First-principles data

crystal, theory, lowest optical phonon at the zone centre (negative if imaginary) [cm⁻¹], birefringence (extraordinary less ordinary index)
spinel zirconium(IV) nitride, DFT-PBEsol, 79.86, 0.000